Formula	System	Method	Remark	Energy of the transition state relative to the gas-phase reactant [eV]
reaction chd* → cyclo[CH2CHCHCHCHCH]* + H* on Ru(0001) precovered with 11.8 H per nm²	1.02 nm² cell, chd: 1,3-cyclohexadiene	rev-vdW-DF2	this method missed its lab check on clean surfaces' barriers; any barrier to entering the layer is left out	-1.47
dissociation of adsorbed CH3CH2I into adsorbed C2H5 and I on I-precovered Rh(111) (5.0 I atoms per nm²)	lateral cell area: 1.01 nm²	r2SCAN+rVV10//rev-vdW-DF2	the same calculation in rev-vdW-DF2 missed its lab check on clean surfaces' barriers; any barrier to entering the layer is left out; the slab's lower magnetic state isn't used	0.05